Si(100)-(2×1), with one OH and one H on each dimer, and every OH on the same side of the row, reaction O-H* + AlCl3 → O-AlCl2* + HCl (first ligand exchange), 1.18 nm² cell by r2SCAN+rVV10 (remark: not checked against measurements) → E_ads before reaction (negative = bound) -2.03 eV, reaction energy from separated reactants to separated products -1.10 eV, reaction energy ΔEr before product desorption, referenced to the separated reactants -1.63 eV, desorption energy of the gas-phase product 0.52 eV
α-cristobalite SiO2(101) surface with a single-silanol density of 4.9 nm⁻², reaction O-Hf(NEtMe)3* + Me2NNH2 → O-Hf(NEtMe)2(NHNMe2)* + HNEtMe (co-reactant's ligand exchange; following O-H* + Hf(NEtMe)4 → O-Hf(NEtMe)3* + HNEtMe; the grafted Hf is bonded to one O and one OH of the surface), 1.63 nm² supercell by HSE06-D3(BJ)//r2SCAN+rVV10 (remark: not checked against measurements) → reactant adsorption energy (negative if bound) -1.07 eV, reaction energy from separated reactants to separated products -0.10 eV, E(separated products, best site found) − E(separated reactants) -0.39 eV, energy of the adsorbed products relative to the separated reactants, before desorption -0.15 eV, desorption energy of the gaseous product 0.05 eV